First-principles data

Q: What does r2SCAN+rVV10 give for Fd-3m Si(111) on P-6m2 InSe(0001), fit 2?
A: The smallest cross-interface atomic separation is 2.29 angstrom.

Q: What does r2SCAN+rVV10 give for trigonal CaZn2As2(0001) with a monoclinic tantalum triselenide (001) overlayer, lattice match 2?
A: The smallest cross-interface atomic separation is 2.54 angstrom and the interface dipole potential is 0.906 eV.